1. Al2Y5Sb(0 0 1) slab [No. 140], terminated by Sb over 2 Y and, on the other side, terminated by 2 Y over YAl2: r²SCAN avg. surface energy γs 0.82 J/m^2, average of the principal surface stresses (mean of both faces, tension positive) 1.0 N/m
2. Rh3Mg2Sb2(0001) slab [No. 160], terminated by Sb over Rh and, on the other side, terminated by Mg over Rh and Sb: r²SCAN avg. surface energy γs 1.07 J/m^2, average of the principal surface stresses (mean of both faces, tension positive) 0.8 N/m
3. MgP4 [P21/c], (001) surface, ending in Mg over P and, on the other side, ending in P over 2 P: r²SCAN avg. surface energy γs 0.94 J/m^2, average of the principal surface stresses (mean of both faces, tension positive) -0.7 N/m
4. Al45V7(1 0 0) slab [No. 12], terminated by a half-occupied layer of Al over Al, V2Al2, 2 Al, 2 Al, 2 Al, Al, VAl, Al, 2 Al, 2 Al, 2 Al, V2Al2, Al, 2 Al and 2 Al and, on the other side, terminated by a half-occupied layer of Al over 2 Al, 2 Al, 2 Al, 3 Al, Al, 2 V, Al, 3 Al, 2 Al, 2 Al, 2 Al, 2 Al and Al: r²SCAN avg. surface energy γs 1.46 J/m^2, average of the principal surface stresses (mean of both faces, tension positive) 1.8 N/m
5. Ga12NiHo4(1 0 0) slab [No. 229], terminated by Ga over Ho4Ga2 and, on the other side, terminated by NiGa8 over Ga: r²SCAN avg. surface energy γs 1.18 J/m^2, average of the principal surface stresses (mean of both faces, tension positive) 1.2 N/m
6. Sr2Ti2O5 [Imma], (011) surface, ending in half a plane of Ti over O, Sr, TiO2, O, Sr and TiO2: r²SCAN avg. surface energy γs 1.17 J/m^2, average of the principal surface stresses (mean of both faces, tension positive) 0.5 N/m
7. Ga-1212 (GaCu2PrSr2O7), (3 1 0) face, terminated by Ga over O and, on the other side, terminated by Cu over Cu and Sr: r²SCAN avg. surface energy γs 1.21 J/m^2, average of the principal surface stresses (mean of both faces, tension positive) 0.1 N/m
8. Zr9S2(0 0 1) slab [No. 141], terminated by a half-occupied layer of Zr over 4 S and, on the other side, terminated by a half-occupied layer of Zr over 2 Zr and 2 Zr: r²SCAN avg. surface energy γs 1.53 J/m^2, average of the principal surface stresses (mean of both faces, tension positive) 1.9 N/m
9. SnCdCu2Se3S(0 0 1) slab [No. 8], terminated by a half-occupied layer of Cu over 2 Se and, on the other side, terminated by a half-occupied layer of Cu over SeS: r²SCAN avg. surface energy γs 0.28 J/m^2, average of the principal surface stresses (mean of both faces, tension positive) 0.0 N/m
10. RuNiLaSi2(1 0 3) slab [No. 119], terminated by Ni over Si and, on the other side, terminated by Ru over Si: r²SCAN avg. surface energy γs 1.41 J/m^2, average of the principal surface stresses (mean of both faces, tension positive) 0.5 N/m
11. Co6MgP4(20-21) slab [No. 187], terminated by CoP over Co and, on the other side, terminated by P over 2 P: r²SCAN avg. surface energy γs 1.66 J/m^2, average of the principal surface stresses (mean of both faces, tension positive) 2.4 N/m
12. AlRhLi2(1 1 1) slab [No. 216], terminated by Li over Al and, on the other side, terminated by Li over Rh: r²SCAN avg. surface energy γs 0.94 J/m^2, average of the principal surface stresses (mean of both faces, tension positive) 1.3 N/m
13. GaSc2Ge(1 1 1) slab [No. 38], terminated by Ga over Sc and, on the other side, terminated by Ge over Sc: r²SCAN avg. surface energy γs 1.21 J/m^2, average of the principal surface stresses (mean of both faces, tension positive) 1.2 N/m
14. AlInAu2Sr(0 0 1) slab [No. 129], terminated by a half-occupied layer of Au over Sr and, on the other side, terminated by a half-occupied layer of Au over 2 In: r²SCAN avg. surface energy γs 0.99 J/m^2, average of the principal surface stresses (mean of both faces, tension positive) -0.2 N/m
15. DyCoGa5 [P4/mmm], (100) surface, ending in DyCoGa2 over 3 Ga and, on the other side, ending in 3 Ga over DyCoGa2: r²SCAN avg. surface energy γs 1.32 J/m^2, average of the principal surface stresses (mean of both faces, tension positive) 1.8 N/m
16. AgCaAs(11-20) slab [No. 189], terminated by a half-occupied layer of Ca over Ag and, on the other side, terminated by a half-occupied layer of Ca over Ca: r²SCAN avg. surface energy γs 1.01 J/m^2, average of the principal surface stresses (mean of both faces, tension positive) 0.8 N/m